Calculations on Al4Pt2La (space group Pnma, #62) with DFT (r2SCAN) yield an electrons per atom (filled shells, La 5d) of 2.2, a band centre from the Fermi level (filled shells, La 5d) of -2.25 eV, an electrons per atom (filled shells, La 4f) of 0.2, a band centre from the Fermi level (filled shells, La 4f) of -1.69 eV, an electrons per atom (filled shells, Pt 5d) of 9.0 and a band centre from the Fermi level (filled shells, Pt 5d) of -4.16 eV.